DFT results

HfO2, recoiling O atom, monoclinic baddeleyite structure, axes a < b < c, β = 99°, bonded to 4 Hf, 192-atom cell at 0 K, kicked about 3° off [100], 61° from pointing at a bonded neighbour, on a line that passes 1.1 Å from the O atom 2.8 Å ahead, one trajectory after a recoil of 42.8 eV / r2SCAN molecular dynamics / ΔE_pot at 27.44 fs (relative to the pristine crystal): 19.48 eV / ΔE_pot at 41.25 fs (relative to the pristine crystal): 20.82 eV / ΔE_pot at 62.71 fs (relative to the pristine crystal): 25.57 eV / ΔE_pot at 93.6 fs (relative to the pristine crystal): 28.70 eV / ΔE_pot at 140.85 fs (relative to the pristine crystal): 24.10 eV / ΔE_pot at 208.33 fs (relative to the pristine crystal): 19.86 eV
c-indium oxide, N_O–Ti_In complex, charge +3, spin 1/2, on the In site with 6 O at a mean 2.19 Å, about C1 symmetry, nucleus: O with 4 In at 2.09 to 2.30 Å, 3.24 Å from the atom with the most spin / hybrid DFT (HSE06) / Fermi contact hyperfine coupling a_iso of ¹⁷O: -2.46 MHz / electron–nuclear dipolar coupling constant T for ¹⁷O (A∥ = A_iso + 2T): -2.01 MHz / oxygen-17 quadrupole coupling constant (QCC): -1.89 MHz / EFG asymmetry parameter η: 0.82 / atomic spin population (Voronoi partitioning): 0.011 electrons / atomic p spin population ρ_p (PAW sphere): 0.009 electrons